Formula  Symmetry  Method  Shear elastic modulus [GPa]  Young's modulus (Y) [GPa]
MnTiB3  Cmcm, no. 63  r2SCAN  231  525
CoSc3Ge2  Pnma, no. 62  r2SCAN  52  130